DFT results

| Crystal | Symmetry | Functional | Result |
|---|---|---|---|
| HfGe | Pnma | r²SCAN | Im ε_inter at ħω = 3 eV 14; Im ε_inter at ħω = 5 eV 13 |
| Y5Ni2Al3 | Cmcm | r²SCAN | Im ε_inter at ħω = 3 eV 11; Im ε_inter at ħω = 5 eV 5.5 |
| CaYMgGa | F-43m | r²SCAN | Im ε_inter at ħω = 3 eV 11; Im ε_inter at ħω = 5 eV 4.5 |
| Cu2AlS3 | Cc | r²SCAN | Im ε_inter at ħω = 0.5 eV 17; Im ε_inter at ħω = 0.75 eV 10; Im ε_inter at ħω = 1 eV 3.9; Im ε_inter at ħω = 1.25 eV 2.3; Im ε_inter at ħω = 1.5 eV 1.1; Im ε_inter at ħω = 2 eV 0.57 |
| YPt4Ag | F-43m | r²SCAN | Im ε_inter at ħω = 3 eV 12; Im ε_inter at ħω = 5 eV 7.8 |
| Y2Cu7Al12 | P-3 | r²SCAN | Im ε_inter at ħω = 3 eV 16; Im ε_inter at ħω = 5 eV 5.7 |
| Ag3In2Ga2 | C2/m | r²SCAN | Im ε_inter at ħω = 0.5 eV 77; Im ε_inter at ħω = 0.75 eV 57; Im ε_inter at ħω = 1 eV 45; Im ε_inter at ħω = 1.25 eV 39; Im ε_inter at ħω = 1.5 eV 42; Im ε_inter at ħω = 2 eV 28 |
| ordered Sr0.5Ca0.5Al | Amm2 | r²SCAN | Im ε_inter at ħω = 3 eV 6.4; Im ε_inter at ħω = 5 eV 4.9 |
| RuRh2Pt | P4/mmm | r²SCAN | Im ε_inter at ħω = 3 eV 18; Im ε_inter at ħω = 5 eV 4.0 |
| BaLa5In6 | P2/m | r²SCAN | Im ε_inter at ħω = 3 eV 10; Im ε_inter at ħω = 5 eV 5.7 |
| LiPd7 | Fm-3m | r²SCAN | Im ε_inter at ħω = 0.5 eV 105; Im ε_inter at ħω = 0.75 eV 58; Im ε_inter at ħω = 1 eV 42; Im ε_inter at ħω = 1.25 eV 34; Im ε_inter at ħω = 1.5 eV 26; Im ε_inter at ħω = 2 eV 14 |
| Eu3Rh2B2N3 | I4/mmm | r²SCAN | Im ε_inter at ħω = 3 eV 6.2; Im ε_inter at ħω = 5 eV 4.9 |